Compound	Symmetry	Method	Result
C$_{22}$H$_{34}$Co$_{2}$N$_{2}$O$_{20}$	P$\bar{1}$	r2SCAN+rVV10	energy above hull 109 meV/atom; cohesive energy 4.74 eV/atom; density 1.84 g/cm³
La4Ni3Sn8	Pmm2	r2SCAN meta-GGA	volume 24.9 Å³ per atom
La3NiGa3Sn2	P-62m	r2SCAN meta-GGA	field gradient Vzz (La) 5.25 ×10²¹ V/m²; field gradient's asymmetry (La) 0.73; quadrupole coupling size (La) 26.1 MHz; highest NQR line (La) 5.28 MHz; field gradient Vzz (Ni) 0.91 ×10²¹ V/m²; field gradient's asymmetry (Ni) 0.00
SrHfAs2	R-3m	r2SCAN meta-GGA	shear modulus 50.7 GPa; Young's modulus 124 GPa; Poisson ratio 0.22; density 7.01 g/cm³; hydrostatic bulk modulus 74.3 GPa; universal anisotropy index 0.70